Task: estimate the DFT-PBEsol result for TaGeP [P4/nmm] (remark: without LO-TO splitting).
Answer: highest optical phonon frequency at Γ 358 cm⁻¹

Task: estimate the DFT-r2SCAN result for Sn3MnO [Pm-3m] (remark: without LO-TO splitting).
Answer: highest optical phonon frequency at Γ 100 cm⁻¹